Task: estimate the r2SCAN+rVV10 result for NO adsorbate on a bare m-HfO2(-111) slab (adsorbed as the whole molecule, 0.76 per square nanometre).
Answer: shortest bond from adsorbate N to surface Hf 2.46 Å and largest change in N-O bond length on adsorption -0.004 Å